Calculated properties

KHg5Cl11 (No. 12) was studied in r2SCAN+D3, where its density equals 5.16 g/cc and its energy relative to the most stable decomposition products equals 0 meV/atom. Within r2SCAN, Ce2PtSi3 (No. 191) is found to have a density of 7.36 g/cc, an energy relative to the most stable decomposition products of -67 meV/atom, a crystal binding energy relative to isolated atoms of 5.66 eV atom⁻¹ and a density of states at the Fermi level of 0.66 per eV per atom.